(021) Y₂Pt₄Ga₃ surface (Cmce, #64) / RPBE / adsorption energy of OOH by RPBE: 2.65 eV